SnCF8 (space group P-42m)
functional: r²SCAN+rVV10
density: 3.00 g/cm^3
decomposition energy ΔE_d (compound minus competing phases): 51 meV per atom
atomization energy per atom: 4.13 eV atom⁻¹

Y3(C6N9)(CN2)3 (space group C2/m)
functional: r²SCAN+rVV10
density: 2.38 g/cm^3
decomposition energy ΔE_d (compound minus competing phases): 159 meV per atom
atomization energy per atom: 6.17 eV atom⁻¹